Computed values

Crystal & Space group & Case & Theory & Remark & Surface energy [J/m²] \\
\hline
Mn23B2C4(0 0 1) surface & Imm2 & - & r2SCAN meta-GGA & - & 1.88 \\
Ag2Zn3SiO6(11-21) surface & P31m & - & r2SCAN meta-GGA & may be polar & 0.97 \\
HfPd4PtPb2(0 0 1) surface & I4/mmm & - & r2SCAN meta-GGA & - & 0.20 \\
Y4GaThS4 & I4/m & (001) surface & GGA-PBEsol & - & 0.78 \\
Rb6Bi7Te14(01-13) surface & P-3m1 & - & r2SCAN+rVV10 & - & 0.41 \\
Hg4TeS3(1 1 0) surface & Pmn21 & - & r2SCAN+rVV10 & - & 0.27 \\
Ra(NO3)2 & P-1 & (011) surface & r2SCAN+rVV10 & - & 0.21 \\
K3GdBr6 & P21/c & (001) surface & r2SCAN meta-GGA & - & 0.19 \\